First-principles data

GGA-PBEsol predicts that Co2GeSi (P21) (+1.2% uniaxial strain along [001]) has an energy relative to the unstrained cell of 1.190 meV/atom and a uniaxial stress, positive in tension of 2.776 GPa.